{"formula": "gas-phase dissociative ionization e⁻ + PtMe3(OH) → PtMe3 + OH⁺ + 2 e⁻", "xc": "B2GP-PLYP-D3(BJ)//ωB97X-D3(BJ)", "remark": "not checked against measurements", "thermochemical reaction threshold ΔE(0 K) [eV]": 16.09}
{"formula": "methyl-terminated OSG (SiCOH) with Me/Si ≈ 0.67 (Si₂₇C₁₈O₄₅H₅₄ cell)", "case": "reaction Si-CH3 + HF → Si-F + CH4 of one molecule with one Si-CH3 bond, one bond chosen as representative, 1.83 Å long, coordination 3 O + 1 C at the attacked Si and 3 H + 1 Si at the leaving C, angles to the bond at that C 108°, 111°, 113°", "xc": "r²SCAN+rVV10", "remark": "not checked against measurements; the glass is a bond-switching model", "insertion energy of the intact molecule from the gas phase to a site beside the bond in the empty glass [eV]": -0.43}
{"formula": "Fe–I pair (neutral atoms, isolated)", "case": "lowest state found, E(AB) − E(A) − E(B)", "xc": "scalar-relativistic r²SCAN", "remark": "not checked against measurements", "interaction energy ΔE_int at 1.3 Å [eV]": 43.31, "interaction energy ΔE_int at 1.4 Å [eV]": 27.23, "interaction energy ΔE_int at 1.5 Å [eV]": 16.70, "interaction energy ΔE_int at 1.6 Å [eV]": 9.726, "interaction energy ΔE_int at 1.8 Å [eV]": 2.000, "interaction energy ΔE_int at 2 Å [eV]": -1.313}
{"formula": "substitutional nitrogen impurity (N_O) in amorphous In₂O₃", "case": "on a fourfold-coordinated O site with In neighbors at 2.17, 2.18, 2.29 and 2.37 Å in the defect-free host", "xc": "r²SCAN", "remark": "a learned potential made the glass; not checked against measurements, and a related check on crystals missed; one site in one model; in a larger cell the conduction band may take its electrons", "O-vacancy filling reaction energy vs. ½N₂ (q_empty = +2, q_filled = -1, EF at CBM, favorable below zero) [eV]": 3.79}
{"formula": "the gas-phase ion-pair formation e⁻ + Zr(NMe2)4 → Zr(NMe2)3⁺ + NMe2⁻ + e⁻", "xc": "PBE0-D3(BJ)//ωB97X-D3(BJ)", "remark": "not checked against measurements", "thermochemical reaction threshold ΔE(0 K) [eV]": 8.38}
{"formula": "N–Al pair (neutral atoms, isolated)", "case": "lowest state found, E(AB) − E(A) − E(B)", "xc": "scalar-relativistic Hartree-Fock", "remark": "not checked against measurements", "interaction energy ΔE_int at 1.3 Å [eV]": 4.882, "interaction energy ΔE_int at 1.4 Å [eV]": 2.534, "interaction energy ΔE_int at 1.5 Å [eV]": 0.988}
{"formula": "SiClCH₂CHCH₂* -> SiCH₂CHCH₂* + Cl* on δ-Ni₂Si(100) with Ni termination, in the b < a < c setting", "xc": "optB88-vdW//rev-vdW-DF2", "remark": "the same calculation in rev-vdW-DF2 missed its lab check", "intrinsic activation energy of the surface step, from the adsorbed reactant [eV]": 0.35}
{"formula": "orthorhombic nickel monosilicide (NiSi)", "sg": "Pnma, no. 62", "case": "MnP prototype, b < a < c setting, isotropic in-plane tensile strain in (010), perpendicular direction free to relax", "xc": "r²SCAN", "ε⊥ at biaxial strain ε∥ = 16% [%]": -20.3, "ε⊥ at biaxial strain ε∥ = 17% [%]": -20.8, "ε⊥ at biaxial strain ε∥ = 17.6% [%]": -21.1, "ε⊥ at biaxial strain ε∥ = 18% [%]": -21.4, "ε⊥ at biaxial strain ε∥ = 18.5% [%]": -21.6, "ε⊥ at biaxial strain ε∥ = 19% [%]": -21.7}
{"formula": "aqueous reaction in which water, with the aid of H₃PO₄, breaks the Si-Br bond on post-halogen-etch silicon (modeled as the cluster Si(SiH₃)₃-Br)", "case": "associative pathway, 3 additional explicit waters, etchant concentration 1 mol/L", "xc": "ωB97M-V/SMD//B3LYP-D4", "remark": "this method missed its lab check", "G(reactant complex) − G(separated reactants) at 25 °C [kJ mol⁻¹]": 20.6, "ΔG of the adduct intermediate with respect to the separate reactants at 25 °C [kJ mol⁻¹]": 23.4, "G(TS2) − ΣG(isolated reactants) for Si–Br bond breaking with 2 H transfers at 25 °C [kJ mol⁻¹]": 27.7, "G(product complex) − G(separated reactants) at 25 °C [kJ mol⁻¹]": 16.3}
{"formula": "the fourth transition state in the aqueous cleavage of the Si-O bond of Si(OSiH3)F2-OSiH3 (a cluster model of SiO2) by water (helped by acetic acid)", "case": "3 further explicit waters, etchant at 1 mol/L, associative path; at this point: Si-O breaks", "xc": "B3LYP-D4/C-PCM", "distance between the central Si and the leaving O [Å]": 2.304, "imaginary frequency magnitude [cm-1]": 138}
{"formula": "monoclinic HfO2", "sg": "P21/c", "case": "P on O's site, charge +2, spin 1/2, on the O site with 3 Hf at a mean 2.08 Å, about C1 symmetry, nucleus: O with 1 P at 1.69 Å and 3 Hf at 2.20 to 2.26 Å, 1.69 Å from the atom with the most spin", "xc": "HSE06", "remark": "this charge is never the stable one", "¹⁷O A_iso [MHz]": -15.6, "axial component of the ¹⁷O hyperfine tensor, (A∥ − A_iso)/2 [MHz]": -11.2, "CQ(¹⁷O) [MHz]": -4.79, "EFG asymmetry parameter η": 0.09, "spin density integrated over the atom's Voronoi cell [electrons]": 0.065, "atomic s spin population ρs (PAW sphere) [electrons]": 0.002}
{"formula": "reaction Mo((CH3)3CN)2(N(CH3)2)2* → Mo((CH3)3CN)2(N(CH3)2)* + N(CH3)2* on Si-terminated hexagonal MoSi2(10-11)", "xc": "harmonic transition-state theory on r²SCAN+rVV10//rev-vdW-DF2", "remark": "the same calculation in rev-vdW-DF2 missed its lab check on barriers", "decadic logarithm of the forward rate coefficient in s⁻¹ at 200 °C": 12.2, "decadic logarithm of the forward rate coefficient in s⁻¹ at 300 °C": 12.4, "decadic logarithm of the forward rate coefficient in s⁻¹ at 400 °C": 12.5, "log10 kb (s⁻¹ per site, unit coverages) at 300 °C": -5.1, "log10 of the reactive uptake coefficient per gas-surface collision at T = 300 °C": 0.0}
{"formula": "amorphous In-Ga-Zn-O (In:Ga:Zn = 2:3:1)", "case": "In atom (neighbours O at 2.10, 2.15, 2.20, 2.21, 2.21 and 2.31 Å; nearest metal Ga at 2.88 Å; 4.53 Å from the defect) at an O vacancy (charge +1; the missing O was bonded to 2 In and 1 Ga; nearest metals Ga at 1.6 Å, In at 2.5 Å, In at 2.6 Å, Zn at 2.9 Å and Ga at 2.9 Å)", "xc": "LAK on r²SCAN geometries", "remark": "not checked against measurements; a learned potential made the glass; the isotropic part lacks core polarization; this form is never the stable one in HSE06", "¹¹⁵In hyperfine tensor average (Axx + Ayy + Azz)/3 [MHz]": 66.3, "smallest-magnitude principal value of the ¹¹⁵In hyperfine tensor [MHz]": 64.5, "intermediate-magnitude principal value of the ¹¹⁵In hyperfine tensor [MHz]": 64.9, "largest-magnitude principal value of the ¹¹⁵In hyperfine tensor [MHz]": 69.7}
{"formula": "surface-bound Mo(NH)F₅ on (001)-oriented, Mo/N-terminated beta-phase Mo₂N", "xc": "optB88-vdW//rev-vdW-DF2", "remark": "the same calculation in rev-vdW-DF2 missed its lab check", "reaction energy to form it from solid molybdenum and gaseous HF, NH₃ and H₂ [eV]": -5.59}
{"formula": "OSG (SiCOH) with one methyl group per three Si atoms (modeled as Si₃₀C₁₀O₅₅H₃₀)", "case": "one HF molecule, most stable site in a single supercell, center 2.65 Å from the nearest unperturbed host atom, shortest guest–host distance d(H–O) = 1.70 Å", "xc": "PBE0-D3(BJ) on r²SCAN+rVV10 geometries", "remark": "not checked against measurements; the glass is a bond-switching model", "solution energy (relative to the free gas, negative if bound) [eV]": -0.50}
{"formula": "indium phosphide (InP)", "case": "phosphorus self-interstitial, charge 0, spin 1/2, about Cs symmetry, nucleus: In with 4 P at 2.52 to 2.57 Å, 4.12 Å from the atom with the most spin", "xc": "HSE06", "spin density integrated over the atom's Voronoi cell [electrons]": 0.006, "atomic s spin population ρs (PAW sphere) [electrons]": -0.002, "site-projected net spin of p character (PAW sphere) [electrons]": -0.002, "d contribution to the site's PAW-sphere spin magnetisation [electrons]": 0.005}